DFT results

Q: What does r2SCAN + defect scattering theory give for interstitial C in AuAl in P21/m (cell with β = 92°) (remark: not checked against measurements; may depend on the cell's size)?
A: The residual resistivity in the dilute limit (averaged over directions) is 25.3 μΩ cm per at.%, the residual resistivity in the dilute limit (along a) is 41.2 μΩ cm per at.%, the residual resistivity in the dilute limit (along b) is 23.3 μΩ cm per at.% and the residual resistivity in the dilute limit (along c) is 11.5 μΩ cm per at.%.

Task: estimate the LAK + defect scattering theory result for Cu substituting for Zr in an off-center position in zirconium disilicide in No. 63 (remark: not checked against measurements).
Answer: residual resistivity in the dilute limit (averaged over directions) 40.1 μΩ cm per at.%

Q: What does CCSD(T)//ωB97X-D3(BJ) give for the gas-phase dissociative ionization e⁻ + SiH3(NMe2) → SiH3 + NMe2⁺ + 2 e⁻ (remark: not checked against measurements; a ground state's spin is unsure; the ion is taken intact, though it has a lower isomer)?
A: The thermochemical threshold energy at 0 K is 12.77 eV.

Q: What does B2GP-PLYP-D3(BJ)//ωB97X-D3(BJ) give for dissociative electron attachment to gas-phase SiHClI₂ yielding SiClI₂⁻ + H (remark: not checked against measurements)?
A: The thermochemical threshold energy at 0 K is 0.44 eV.

Task: estimate the LAK on r2SCAN geometries result for an H atom (neighbours Ga at 1.66 Å (which has 3 O), Zn at 1.68 Å (3 O); nearest O at 2.79 and 2.80 Å) at an O vacancy holding one H (charge 0; as H on metal; the missing O was bonded to 1 In, 1 Ga and 1 Zn; nearest metals Ga at 1.8 Å, Zn at 1.9 Å, In at 2.7 Å, Zn at 3.0 Å and Zn at 3.3 Å) in amorphous In-Ga-Zn oxide (In:Ga:Zn = 2:1:2) (remark: a learned potential made the glass; it may ionize in a larger cell; this form is never the stable one in HSE06).
Answer: net s spin on the atom (in its PAW sphere) 0.006 electrons

Task: estimate the DFT-r2SCAN result for m-phase HfO₂ (P21/c) containing yttrium at 12.5% and niobium at 12.5% of all cations (zero stress, one Hf₂₄Y₄Nb₄O₆₄ special quasirandom structure (SQS)) (remark: not checked against measurements).
Answer: energy relative to the polar Pca21 phase -39.1 meV per formula unit

Q: What does DFT-r2SCAN give for a neutral nitrogen vacancy (V_N) in tantalum nitride in No. 187 (chemical potentials bounded by the elemental phases or spontaneous vacancy formation, competing compounds not considered) (remark: not checked against measurements; may not be converged with the cell's size)?
A: The formation energy (Ta-rich) is 2.52 eV and the formation energy (N-rich) is 5.17 eV.

Task: estimate the r2SCAN on r2SCAN+rVV10 geometries result for a C atom (in C3H7O; bonded to 3 H and C; one of 2 alike) of reacted acetone (turned into C3H7O (with H from the slab, on Si)) on Si0.5Ge0.5(100)-(2×1), with one H on each dimer atom (coverage 0.82 per nm²) (remark: one random arrangement of the alloy; other products may be lower).
Answer: Bader charge of C (ground state) 0.01 e, Bader charge of C (with the core hole, counting its charge) -1.10 e and adsorbate's gain of Bader electrons with the core hole (which overstates the charge transfer) 0.12

Task: estimate the DLPNO-CCSD(T)/CBS//B3LYP-D4 plus ωB97M-V/SMD solvation result for the breaking of the Si-N bond by HF₂⁻(aq) in SiN_x modeled as the cluster SiH(OH)₂-NHSiH₃ (1 M etchant, 3 more waters treated explicitly, associative channel, distinct from the lowest-lying path found) (remark: this method missed its lab check; ωB97M-V's Si-N barriers are far below those from measured etch rates).
Answer: Gibbs energy barrier at 25 °C (largest rise from the reactants or any minimum reached first) 71.2 kJ/mol

Task: estimate the r2SCAN+rVV10 result for diethyl disulfide adsorbed on clean Ru(0001) (1.01 nm² supercell).
Answer: molecular adsorption energy (negative if bound) -0.86 eV

Q: What does r2SCAN+rVV10//rev-vdW-DF2 give for the surface step cyclo[CH(SiH)CHCHCHCH]* → (Cp)* + SiH* on the Ru/Si-terminated CsCl-type RuSi(110) surface (remark: not checked against measurements)?
A: The reaction energy (each species adsorbed separately) is 0.54 eV.

Task: estimate the r2SCAN on r2SCAN+rVV10 geometries result for a surface Al atom (bonded to 3 N, and to Cl of the adsorbate; 0.1 Å below the adsorbate-free surface's top heavy atom) beside intact adsorbed SiMe3Cl on pristine AlN(10-10) (coverage = 1.08/nm2) (remark: at best metastable, as a reacted form is lower).
Answer: Bader charge of Al (ground state) 2.38 e and Bader charge of Al (with the core hole, counting its charge) 2.61 e

Q: What does r2SCAN+rVV10 with PBEsol's Born charges and ε∞ give for perovskite SrTiO3 with 2 Gd for Sr and 1 Sr vacancy in 8 formula units (lowest arrangement found, stress-free, space group Pmm2, pseudocubic axes a ≤ b ≤ c, single domain at 0 K and fixed strain) (remark: this method missed its lab check; the cell is polar, so this may be a frozen ferroelectric's response; omits the quantum motion that keeps real SrTiO3 non-polar)?
A: The mean static permittivity is 67.5, the static permittivity along a is 86.4, the static permittivity along b is 90.6 and the static permittivity along c is 25.6.

Q: What does PBEsol ΔSCF on r2SCAN+rVV10 geometries give for a surface Al atom (bonded to 5 O; 0.6 Å below the adsorbate-free surface's top heavy atom) beside reacted ZnEt2 (split into C2H5Zn (on O) and C2H5 (on Al)) on bare α-Al2O3(0001) (coverage 0.73 per nm²) (remark: its lab check passed, but had no case like this; its calibration, in a metal, may not carry over; other products may be lower)?
A: The core-level Al 2p3/2 binding energy (from the vacuum level of the adsorbate-free surface, calibrated to one measured line) is 78.39 eV.

Task: estimate the rev-vdW-DF2//r2SCAN+rVV10 result for SiMe3Cl adsorbed on amorphous HfO2 with 6.7 OH per nm² (associative (non-dissociative) adsorption at 0.84 nm⁻²) (remark: not checked against measurements; one small patch, and a learned potential made the glass).
Answer: adsorption energy (negative if bound) -0.72 eV

Q: What does r2SCAN+rVV10 give for an inhibitor layer of 3-hexyne (bound by hexyne + H* → C6H11*) on a-SiO₂ with an OH site density of 4.1 sites/nm² (1.45 nm² supercell) (remark: this method missed its lab check on layers' densities and losses; one patch of a glass that a learned potential made; the slab has a lower form; this layer may not form)?
A: The saturation coverage (until sites run out or further molecules gain over 0.7 eV less than the first) is 3.4 molecules per nm².